Calculations on a (110)-oriented CaPtPdIn surface in F-43m (4.7 Å film) with rev-vdW-DF2 (remark: doubtful: it includes the strain energy of another functional's geometry) yield a surface energy σ of 0.76 J m-2.
With TM, we obtain for a (010)-oriented SrH<sub>2</sub>PbO<sub>2</sub>Br<sub>2</sub> surface in Cm (6.0 Å film) (remark: doubtful: it includes the strain energy of another functional's geometry) a surface energy σ of 0.56 J m-2.
With DFT (r2SCAN), we obtain for a (110)-oriented TiMn<sub>2</sub>Al surface in Fm-3m (4.2 Å film) (remark: doubtful) a surface energy σ of 1.88 J m-2.
Calculations on a (001)-oriented RbCuTe<sub>3</sub> surface in C2/c (7.7 Å film) with DFT (PBEsol) yield a surface energy σ of 0.21 J m-2.
With r2SCAN+SOC, we obtain for a (10-10)-oriented LaCuGa surface in P-62m (18.2 Å film) (remark: doubtful: it includes the strain energy of another functional's geometry) a surface energy σ of 1.09 J m-2.
Calculations on a (110)-oriented Zr<sub>3</sub>Cu<sub>4</sub>Al<sub>2</sub> surface in C2/m (7.6 Å film) with DFT-LDA (remark: doubtful: it includes the strain energy of another functional's geometry) yield a surface energy σ of 2.00 J m-2.
Calculations on the (101) surface of Nb8Au in I4/mmm (12.7 Å film) with DFT (PBEsol) yield a surface energy σ of 2.61 J m-2.
With HISS, we obtain for the (100) surface of HfNb6Mo2 in C2/m (9.8 Å film) (remark: doubtful: it includes the strain energy of another functional's geometry) a surface energy σ of 3.09 J m-2.
With PET-OMAD-S (machine-learned potential), we obtain for a (110)-oriented WTiO<sub>4</sub> surface in I4<sub>1</sub>md (7.1 Å film) a surface energy σ of 1.08 J m-2.
Calculations on a (100)-oriented Fe<sub>2</sub>Pd<sub>3</sub>Ni surface in C2/m (11.8 Å film) with BEEF-vdW (remark: doubtful: it includes the strain energy of another functional's geometry) yield a surface energy σ of 1.69 J m-2.
Calculations on a (10-10)-oriented Sc<sub>3</sub>RhAl<sub>3</sub>Si<sub>2</sub> surface in P-62m (11.4 Å film) with vdW-DF-cx (remark: doubtful: it includes the strain energy of another functional's geometry) yield a surface energy σ of 1.82 J m-2.
Calculations on the (001) surface of K2CdSnS4 in I-42m (16.8 Å film) with r2SCAN+D3(BJ) yield a surface energy σ of 1.00 J m-2.
Calculations on a (100)-oriented SrRuIrSi<sub>2</sub> surface in I-4m2 (10.4 Å film) with DFT (PBEsol) yield a surface energy σ of 1.97 J m-2.
Calculations on a (100)-oriented Ba<sub>2</sub>O surface in P4/nmm (12.6 Å film) with r2SCAN+SOC yield a surface energy σ of 0.30 J m-2.
With hybrid DFT (HSE06), we obtain for a (110)-oriented Hf<sub>3</sub>SiN surface in Cmcm (9.6 Å film) (remark: doubtful: it includes the strain energy of another functional's geometry) a surface energy σ of 2.41 J m-2.
With SOGGA, we obtain for a (100)-oriented Zr<sub>2</sub>Ni<sub>2</sub>Sn surface in P4<sub>2</sub>/mnm (3.5 Å film) (remark: doubtful: it includes the strain energy of another functional's geometry) a surface energy σ of 2.16 J m-2.
Calculations on a (100)-oriented CdHg<sub>2</sub>Zn<sub>2</sub>Te<sub>5</sub> surface in I-4m2 (4.5 Å film) with hybrid DFT (HSE06) yield a surface energy σ of 0.15 J m-2.
Calculations on a (110)-oriented Sn<sub>3</sub>Te surface in P4/mmm (9.2 Å film) with DFT-LDA (remark: doubtful: it includes the strain energy of another functional's geometry) yield a surface energy σ of 0.42 J m-2.
With vdW-DF3-opt1, we obtain for a (110)-oriented LaYRuCu surface in F-43m (9.8 Å film) (remark: doubtful: it includes the strain energy of another functional's geometry) a surface energy σ of 1.11 J m-2.
Calculations on a (101)-oriented surface of ThCr2Si2-type Co2SmSi2 (thickness t = 3.6 Å) with MACE-MPA-0 (machine-learned potential) yield a surface energy σ of 1.90 J m-2.
Calculations on a (11-20)-oriented AlBNP surface in P3m1 (9.5 Å film) with WC (remark: doubtful: it includes the strain energy of another functional's geometry) yield a surface energy σ of 1.41 J m-2.
With LAK, we obtain for a (11-20)-oriented Mg<sub>2</sub>Pb<sub>3</sub>S<sub>4</sub>Se surface in R-3m (4.0 Å film) (remark: doubtful: it includes the strain energy of another functional's geometry) a surface energy σ of 0.17 J m-2.
Calculations on a (0001)-oriented hexagonal C40 TiSi<sub>2</sub> surface (10.9 Å film) with DFT (r2SCAN) yield a surface energy σ of 1.88 J m-2.
Calculations on a (110)-oriented VMo surface in Pm-3m (12.9 Å film) with DFT-LDA (remark: doubtful: it includes the strain energy of another functional's geometry) yield a surface energy σ of 3.24 J m-2.